formula, case, expt., theory, remark, surface energy per unit area [J/m2]
wurtzite zinc monoselenide(11-20) surface, 6.0 Å thin film, "ZnSe (F-43m): surface energy 0.6 J/m² ((110) face, fracture energy, fracture experiments)", PBE, doubtful: it includes the strain energy of another functional's geometry, 0.29